α-quartz SiO₂, F replacing O neighboring H in an interstitial position, charge 0, atom: Si with 1 H at 1.44 Å and 3 O at 1.60 to 1.63 Å, 1.4 Å from the defect | r2SCAN | ground-state partial charge on silicon from Bader analysis 3.10 e | change in Si Bader charge relative to the perfect crystal -0.13 e
underdense amorphous InGaZnO₄ of density 5.53 g/cm³, Ga atom (bonded to 4 O; 3.11 Å from the defect) at an O vacancy holding two H (charge 0; as two H on metals; the missing O was bonded to 2 In and 2 Zn; nearest metals In at 2.0 Å, Zn at 2.2 Å, In at 2.3 Å, Zn at 2.5 Å and Zn at 3.5 Å) | LAK on r²SCAN geometries (remark: such values missed their lab check; a learned potential made the glass) | gallium-71 quadrupolar coupling C_Q 20.1 MHz
P42/nmc-phase Hf₀.₅Zr₀.₅O₂ whose cation sites are 3.12% Ba and whose O sites are 1.56% vacant, the vacancies compensating the dopant, epitaxial constraint: polar phase (001), biaxial strain -1%, orientation of lowest energy for this phase, 1 SQS, Zr₁₆Hf₁₅BaO₆₃ | r²SCAN+rVV10 (remark: the tetragonal cell is distorted, and is tetragonal only on average) | mean Ba charge state from Bader partitioning, positive for electron loss 1.55 e | mean Hf charge state from Bader partitioning, positive for electron loss 2.72 e | mean Zr charge state from Bader partitioning, positive for electron loss 2.69 e | mean O charge state from Bader partitioning, positive for electron loss -1.36 e
gas-phase bond fission of BCl₂I yielding BClI + Cl | CCSD(T)//ωB97X-D3(BJ) (remark: not checked against measurements) | ΔE_diss(0 K) 4.95 eV
W₂C [P3̄1m, No. 162], Si diffusing by the vacancy mechanism, substituting for W, as a complex with a vacant W site | PBEsol on r²SCAN geometries (remark: not checked against measurements) | E_b(solute–vacancy), with E_b > 0 for attraction 0.90 eV
bare Ru(0001), C atom (bonded to 3 H and N; one of 3 alike) of intact adsorbed NMe3, coverage 0.99 per nm² | r²SCAN+rVV10 | min. C-H bond distance 1.09 Å | longest C–H bond length 1.10 Å | carbon–nitrogen bond length 1.48 Å | height z (z = 0 at the top heavy atom of the adsorbate-free surface) 2.9 Å
free-standing (111) slab of monoclinic (P21/c) Hf₀.₅Zr₀.₅O₂ with 5 cation layers, Hf and Zr ordered in alternating planes, 1 × (O → 2 F) per face per 49 Å² surface cell | r²SCAN+rVV10 (remark: not checked against measurements) | vertical distance from cation layer 1 to cation layer 2, counted from the face where the vacuum level is higher 2.827 Å | vertical distance from cation layer 2 to cation layer 3, counted from the face where the vacuum level is higher 2.825 Å | vertical distance from cation layer 3 to cation layer 4, counted from the face where the vacuum level is higher 2.825 Å | vertical distance from cation layer 4 to cation layer 5, counted from the face where the vacuum level is higher 2.828 Å
monoclinic HfO₂ [P2₁/c, No. 14], Mo replacing Hf, charge +2, atom: Hf with 7 O at 2.03 to 2.22 Å, 4.0 Å from the defect | r²SCAN ΔSCF (remark: such values missed their lab check, which had only other elements; the frozen core may make Hf's shifts 10 to 20% too large) | ΔBE(Hf 4f) vs. defect-free bulk 0.56 eV | initial-state contribution to the Hf 4f core-level shift relative to the perfect crystal 0.58 eV | final-state contribution to the Hf 4f core-level shift relative to the perfect crystal -0.02 eV
clean TiN(100) surface, ordered monolayer of the phosphonic acid C18H39O3P (R-PO(OH)2 → RPO3* + H2, R = octadecyl), surface density 3.2 molecules per nm², 2 in each cell | BEEF-vdW on rev-vdW-DF2 geometries (remark: not checked against measurements) | monolayer formation energy per molecule from the uncoated substrate and the vapor (negative values favorable) -3.98 eV | substrate work function before coating 3.15 eV
β-Si3N4(0001) with 6.0 NH2 and 6.0 NH per nm², etch step (*N)2(*NH)SiF + FNO(g) → (*N)2SiF2 + *NH(NO) (FNO breaking the Si-N back bond (to *NH)), 1.50 nm² cell | rev-vdW-DF2//r²SCAN+rVV10 (remark: not checked against measurements) | adsorption energy of the reactant in the initial state, negative when bound -0.29 eV | ΔE from the separated reactants to the product 0.89 eV
otherwise clean Si(001)-(2×1) surface, band of the Si-Cl stretch of Cl bonded to Si (mixed with the motion of the slab's own bonds; one mode per cell) at the reacting site before the step Cl* + H* → HCl(g) (at neighbouring atoms of two dimers in one row (Si-Cl and Sn-H)), cell area 2.4 nm² | rev-vdW-DF2 | average length of the stretching bonds 2.093 Å
bare Cu(100), ordered monolayer of the phosphonic acid C8H19O3P (R-PO(OH)2 → RPO3H* + ½ H2, R = octyl) | BEEF-vdW on rev-vdW-DF2 geometries (remark: not checked against measurements; a small difference, which magnifies errors; at one density or more, a proton has passed between the heads, so the equation gives their average form) | reaction energy per additional molecule as coverage goes from 4.51 to 5.26 nm⁻² (negative if favourable) -1.0 eV
surface reaction SiH(ads) → H(ads) + Si(ads) on Mo(110) | harmonic transition-state theory on optB88-vdW//rev-vdW-DF2 (remark: the same calculation in rev-vdW-DF2 missed its lab check on barriers) | log10 k_fwd (s⁻¹) at 200 °C 9.8 | log10 k_fwd (s⁻¹) at 300 °C 10.4 | log10 k_fwd (s⁻¹) at 400 °C 10.8 | log₁₀(k_−1/s⁻¹), reverse step, per site with θ = 1 for each reacting adsorbate, T = 300 °C 7.5
Y in place of Zr at the 180° domain wall on (010) in polar orthorhombic (Pca21) ZrO2, with the tetragonal pattern kept and the polar layers in register, charge -1, defect at (0, 0, 0) of the non-polar parent's cell, one defect per 54 Å² of wall | r²SCAN on r²SCAN+rVV10 geometries (remark: not checked against measurements; uncorrected for its images' field, which can attract the wall) | E_b to the domain wall (positive if attractive) 0.132 eV | abs(ΔE) between the two domains 0.002 eV
gaseous Ru(allyl)2(cod)⁻, doublet, rearranged, anion of: bis(allyl)(1,5-cyclooctadiene)ruthenium | ωB97X-D3(BJ) (remark: the ion is at best metastable) | zero point energy (ZPE) 8.825 eV
single Pd atom on defective monolayer h-BN (free-standing, 4-atom vacancy: one N and its three first neighbours) | HSE06+rVV10 on r²SCAN+rVV10 geometries (remark: the same calculation in r2SCAN+rVV10 missed its lab check; the top is a crossing of two electronic states) | relative energy of the permeation transition state (reference: isolated atom) -5.45 eV | energy difference between the penetration transition state and an adatom on the pristine sheet, positive if the transition state is higher -4.46 eV